Computed values

GGA-PBE predicts that C1 Ge3 Si6 Sn2 in Cm has a V/N of 21.5 A^3/atom.